First-principles data

At the LDA on r2SCAN+rVV10 geometries level, a free-standing ZrO2 slab (parent phase: polar orthorhombic Pca21, orientation: (001), cation layers: 6) (polarization along the c axis, 1×2 cell, 2 added OH⁻ ions on the positive face and 2 added H⁺ ions on the negative face, 1 Y_Zr with 1 H_i in the 53 Å² cell, dopants in the outer cation layer of the positive polar surface) (remark: not checked against measurements; includes a lasting rearrangement of the host; sensitive to the arrangement of H) shows a change on doping in the vacuum-level step (polarization's positive face minus polarization's negative face) of -0.51 eV.

According to PBEsol on r2SCAN+rVV10 geometries, a free-standing (001) film of 6 cation layers cut from polar orthorhombic (Pca21) Hf0.5Zr0.5O2 (polar axis c, Hf and Zr in alternate planes, 1×2 cell, with 2 × (OH⁻ added on the positive face and H⁺ added on the negative face), doped with 1 Ba for Hf and 1 O vacancy per 53 Å² cell, dopants in the outermost cation layer at the polarization's positive face) (remark: not checked against measurements; includes a lasting rearrangement of the host; sensitive to the arrangement of H) has a change on doping in the vacuum-level step (polarization's positive face minus polarization's negative face) of 0.20 eV.

At the r2SCAN+rVV10 level, a free-standing HfO2 slab (parent phase: polar orthorhombic Pca21, orientation: (010), cation layers: 6) (polar axis c, 2×1 cell, bare, doped with 1 Al for Hf and 1 interstitial H per 53 Å² cell, dopants in the middle layers) (remark: not checked against measurements; its sign can depend on which middle layer the dopants took) shows a change on doping in the vacuum-level step (face with the higher vacuum level before doping minus face with the lower vacuum level before doping) of -0.55 eV.

At the r2SCAN+rVV10 level, a free-standing Hf0.5Zr0.5O2 slab (parent phase: polar orthorhombic Pca21, orientation: (111), cation layers: 6) (polar axis ∥ c, Hf–Zr alternating planes, 1×2 cell, 2(OH⁻ on +P face + H⁺ on −P face), 2 La on Hf and 1 V_O per 91 Å² cell, dopants away from both surfaces in the middle layers) (remark: not checked against measurements; sensitive to the arrangement of H; its sign can depend on which middle layer the dopants took) shows a change on doping in the vacuum-level step (polarization's positive face minus polarization's negative face) of -0.01 eV.